Simulation summary

rhombohedral Ga7P6Sb (No. 160) was studied in PET-OMat-S (machine-learned potential), where its second-order elastic constant C44 equals 36.07 GPa, its polycrystalline Poisson's ratio ν (Hill average) equals 0.250, its Vickers hardness H_V from an empirical formula equals 6.151 GPa, its longitudinal acoustic velocity (polycrystalline average) equals 5.339 km/s, its aggregate shear-wave velocity V_S equals 3.083 km/s and its Debye temperature derived from elastic moduli equals 363.6 K.

Within MACE-MPA-0+D3(BJ) (machine-learned potential), rhombohedral LaAlS3 (No. 167) (remark: doubtful: the cell is unstable against strain in DFT) is found to have a second-order elastic constant C44 of 32.94 GPa, a polycrystalline Poisson's ratio ν (Hill average) of 0.352, a longitudinal acoustic velocity (polycrystalline average) of 5.772 km/s, an aggregate shear-wave velocity V_S of 2.760 km/s and a Debye temperature derived from elastic moduli of 341.0 K.

Within PET-OMat-S (machine-learned potential), tetragonal YHf4Mn5 (No. 123) is found to have a second-order elastic constant C44 of 43.99 GPa, a polycrystalline Poisson's ratio ν (Hill average) of 0.280, a longitudinal acoustic velocity (polycrystalline average) of 3.803 km/s, an aggregate shear-wave velocity V_S of 2.104 km/s and a Debye temperature derived from elastic moduli of 273.3 K.

rhombohedral Mg3HgZn3O7 (No. 160) was studied in SevenNet-0 (machine-learned potential), where its second-order elastic constant C44 equals 27.42 GPa, its polycrystalline Poisson's ratio ν (Hill average) equals 0.365, its longitudinal acoustic velocity (polycrystalline average) equals 5.482 km/s, its aggregate shear-wave velocity V_S equals 2.525 km/s and its Debye temperature derived from elastic moduli equals 359.6 K.

tetragonal ZnY2SnN4 (No. 121) was studied in SevenNet-0 (machine-learned potential), where its second-order elastic constant C44 equals 46.20 GPa, its polycrystalline Poisson's ratio ν (Hill average) equals 0.358, its longitudinal acoustic velocity (polycrystalline average) equals 5.431 km/s, its aggregate shear-wave velocity V_S equals 2.556 km/s and its Debye temperature derived from elastic moduli equals 337.2 K.

Within DFT (LDA), Ca2CrO3Cl (P4/nmm) is found to have a second-order elastic constant C44 of 47.98 GPa, a largest single-site spin moment (m_max) of 2.265 Bohr magnetons and a polycrystalline Poisson's ratio ν (Hill average) of 0.245.

Within SevenNet-0 (machine-learned potential), BeMg3Te4 (P-4m2) is found to have a second-order elastic constant C44 of 19.01 GPa, a polycrystalline Poisson's ratio ν (Hill average) of 0.339, a longitudinal acoustic velocity (polycrystalline average) of 4.016 km/s, an aggregate shear-wave velocity V_S of 1.981 km/s and a Debye temperature derived from elastic moduli of 210.2 K.

tetragonal Ag2Al (No. 139) was studied in DFT (PBEsol), where its second-order elastic constant C44 equals 64.41 GPa.